When a Si atom (bonded to 3 O at 1.62 to 1.63 Å and 1 Si at 2.38 Å; 1.3 Å from the defect's centre; 6.0 Å into the amorphous SiO2 from the interface) at an O vacancy (charge 0; 5.1 Å into the amorphous SiO2 from the interface) in a stack of SiO2/Si(111) stack is calculated with r2SCAN ΔSCF on HSE06 geometries (remark: atoms' shifts narrowly missed their lab check; one small model of the interface; the frozen core made Si's shifts 12% too large in test molecules; includes this model's interface dipole), the binding-energy shift of the Si 2p photoemission line from its mean position in the defect-free Si interior is 3.17 eV.

We ran PBEsol ΔSCF on HSE06 geometries on a Si atom (bonded to 4 C at 1.88 to 1.89 Å; 6.4 Å into the 4H-SiC from the interface) in a stack of SiO2/4H-SiC(1-100) stack (remark: atoms' shifts narrowly missed their lab check; one small model of the interface; the frozen core made Si's shifts 12% too large in test molecules) and found that its Si 2p BE shift (reference: mean peak position inside the 4H-SiC) is 0.00 eV, its Si 2p BE shift excluding final-state screening, referenced to the mean line in the interior of the 4H-SiC is 0.00 eV and its final-state part of the Si 2p CLS (vs. 4H-SiC interior mean) is 0.00 eV.

When a Sn–Te defect pair (Sn(Si)–Te(Si)) in elemental silicon-I (charge +2, atom: Si with 3 Si at 2.34 to 2.35 Å and 1 Te at 2.60 Å, 2.6 Å from the defect) is calculated with r2SCAN ΔSCF (remark: such values missed their lab check; one k-point can split like atoms by about 0.3 eV; the frozen core may make Si's shifts 10 to 20% too large), the Si 2p BE shift vs. pristine crystal is 1.26 eV, the initial-state Si 2p binding-energy shift with respect to the pristine crystal is 1.30 eV and the screening contribution to the Si 2p binding-energy shift with respect to the pristine crystal is -0.04 eV.